Calculated properties

We ran DFT-r2SCAN on Ni<sub>2</sub>Sc<sub>3</sub>Zn<sub>9</sub> (Immm, orthorhombic) and found that its electrons per atom (filled shells, Sc 3d) is 2.2, its band centre from the Fermi level (filled shells, Sc 3d) is -1.78 eV, its electrons per atom (filled shells, Ni 3d) is 9.0, its band centre from the Fermi level (filled shells, Ni 3d) is -1.86 eV, its electrons per atom (filled shells, Zn 3d) is 10 and its band centre from the Fermi level (filled shells, Zn 3d) is -7.45 eV.